DFT results

HSE06 run on MgZn₆O₇ (Cm), neutral O vacancy (site 2 of 7), 28-atom host supercell finished: mean outward relaxation of the nearest neighbours around the defect = -0.109 angstrom, maximum host-atom displacement = 0.219 angstrom
r²SCAN run on TaW3Mo4 (Pmmm), neutral W vacancy (site 1 of 2), 32-atom cell finished: mean outward relaxation of the nearest neighbours around the defect = -0.023 angstrom, maximum host-atom displacement = 0.032 angstrom
r²SCAN run on RhAuCu2 (P4/mmm), neutral Rh-on-Au antisite, 32-atom cell finished: mean outward relaxation of the nearest neighbours around the defect = -0.029 angstrom, maximum host-atom displacement = 0.030 angstrom
r²SCAN run on Y₆As₃TeS₂ (C2/m), neutral Te antisite on the As site (site 1 of 2), 36-atom host supercell finished: mean outward relaxation of the nearest neighbours around the defect = 0.149 angstrom, maximum host-atom displacement = 0.166 angstrom